RbHgBiBr6 (space group P312) by DFT-PBEsol => volume 38.3 Å³ per atom
YZnAsO (space group R-3m) by MACE-MPA-0 (machine-learned potential) => shear modulus (Hill average) 43.50 GPa, Young's modulus (Hill average) 112.1 GPa, elastic constant C11 145.0 GPa, elastic constant C12 64.33 GPa, elastic constant C13 52.57 GPa, elastic constant C33 165.6 GPa
Ba2GaNbO6 (space group Fm-3m) by DFT (LDA) (remark: doubtful) => hole mass (harmonic mean over directions) 1.266 m_e
Pt2MgGa (space group P4/mmm) by DFT-PBEsol (remark: without LO-TO splitting) => highest zone-center phonon 287 cm⁻¹
SrBi2S6 (space group P-31m), [1-100] axis strained uniaxially by +1% by DFT (r2SCAN) => lattice constant a 6.716 Å, lattice constant c 6.556 Å, density 4.564 g/cm³, mean distance to the nearest neighbour 2.665 Å, shortest distance from S to its first shell of neighbours 2.615 Å, longest distance from S to its first shell of neighbours 2.630 Å
Hf2TaIn (space group P4/mmm) by DFT (r2SCAN) => density 13.00 g/cm³, mean distance to the nearest neighbour 2.971 Å, lattice constant a 3.508 Å, lattice constant c 6.773 Å, mean distance from the Ta site to its 8 nearest neighbours 2.937 Å
SnGe3SeTe3 (space group Pm), -1.5% biaxial strain in the (001) plane, other dimensions held by rVV10 => lowest optical phonon at the zone centre (negative if imaginary) 18.01 cm⁻¹
InGa3Sb2As2 (space group Pm) by DFT (LDA) (remark: doubtful: it includes the strain energy of another functional's geometry) => energy of mixing from InGa3Sb4 and InGa3As4 in the Pm structure 25.11 meV/atom